First-principles data

Within PBEsol+DMFT, ordered Ta₀.₂₅Nb₀.₇₅Co₂Al [Pm-3m, no. 221] is found to have a maximum PM-phase persistent d-shell moment of 0.536 Bohr magnetons, a largest instantaneous d-shell magnetic moment of 1.705 Bohr magnetons and a quasi-particle mass in units of the bare band mass of 1.985.